At the PBEsol (partly with r2SCAN force constants) + T-matrix level, a $\mathrm{Mg_{C}}$ center in 4H-silicon carbide (4H polytype, quasi-cubic (k) C site, neutral, Mg relaxed off the site, like an interstitial beside a vacancy) (remark: not checked against measurements; from a small supercell, whose images affect the defect strongly) shows a lowest resonant phonon-scattering frequency (sharp or broad, from the scattering phase shifts) of 5.3 THz.